{"formula": "Zr3NbO8", "sg": "R-3m", "xc": "rSCAN", "calculated band gap [eV]": 0.0}
{"formula": "Rh4Gd6Te15", "sg": "C2/m", "xc": "PBE+U", "lattice constant a [Å]": 29.16, "lattice constant b [Å]": 4.166, "lattice constant c [Å]": 11.79, "β of the conventional cell [°]": 97.30}